Computed values

crystal; symmetry; system; functional; remark; result
the reaction O2* → 2 O* on Ir(211) precovered with 9.1 O per nm²; -; 1.09 nm² cell; rev-vdW-DF2; "this method missed its lab check on clean surfaces' barriers; the layer rearranges into a higher form than its reference, and a lower one may exist; the layer has a lower arrangement that the search missed; the search may have missed a lower arrangement of the layer"; "energy barrier for the surface reaction from the adsorbed initial state 0.22 eV; activation energy of the reverse reaction from the separately adsorbed products 1.50 eV"
alpha-quartz silicon(IV) oxide; #154; Al–Na complex (Al_Si–Naᵢ), -1 charge state, S = 1/2, symmetry close to C1; PBEsol on HSE06 geometries; this charge is never the stable one; "total spin-up minus spin-down population of the Al atoms 0.00 electrons; total spin-up minus spin-down population of the Na atoms 0.01 electrons; total spin-up minus spin-down population of the O atoms 0.46 electrons; total spin-up minus spin-down population of the Si atoms 0.53 electrons"